Task: estimate the r²SCAN with HSE06 band edges result for N incorporated on the S sublattice (N_S) in CuKS3Zr (Cmcm) (8f position, fractional coordinates 0, 0.38, 0.55, synthesis conditions most favouring the defect).
Answer: charge-state +1 formation energy (EF at the VB maximum) 2.17 eV, charge-state 0 formation energy (EF at the VB maximum) 1.92 eV and charge-state -1 formation energy (EF at the VB maximum) 1.93 eV

Task: estimate the r²SCAN with HSE06 band edges result for Zn vacancy in Zn2TaN3 (Cmc21) (in equilibrium with the phases into which the crystal would decompose).
Answer: charge-state +1 formation energy (EF at the VB maximum) 4.47 eV, charge-state -1 formation energy (EF at the VB maximum) 6.07 eV and charge-state -2 formation energy (EF at the VB maximum) 7.16 eV

Task: estimate the r²SCAN with HSE06 band edges result for Li incorporated on the Mg sublattice (Li_Mg) in Mg4N4Zr (P-1) (Wyckoff position 2i (0.24, 1.0, 0.08), at the chemical potential limit that most favours the defect) (remark: further charges may be stable).
Answer: charge-state +1 formation energy (EF at the VB maximum) 2.47 eV, charge-state 0 formation energy (EF at the VB maximum) 1.56 eV and charge-state -1 formation energy (EF at the VB maximum) 2.26 eV

Q: What does r²SCAN with HSE06 band edges give for Co on Ag's site in Ag3AuSeS (I213) (site 12b at 0.37 0 0.25, in the growth that favours it most) (remark: further charges may be stable)?
A: The charge-state +1 formation energy (EF at the VB maximum) is 0.59 eV.